When PbWO₄ [Cmcm, orthorhombic] is calculated with PET-MAD-S 1.6 (machine-learned potential), the relative total energy (I41/a phase taken as zero) is 66.49 meV atom⁻¹.